rVV10 run on PtPdTe3Se, v_Te (q = 0) (site 1 of 3) in a sheet, 24 atoms per supercell, pure elements as reference finished: formation energy = 1.28 eV
DFT-PBEsol run on Y3PtAu2In3 in P31m finished: density of states within about 0.4 eV of the Fermi level = 0.514 states/eV per atom
PET-OMat-S (machine-learned potential) run on In4GaNAs4 (100) surface in I-4, d_slab = 18.2 Å finished: surface energy = 0.72 J/m²
LAK run on Zr3Ti3CoSeS in P-6 (remark: doubtful: it includes the strain energy of another functional's geometry) finished: formation energy = -0.71 eV per atom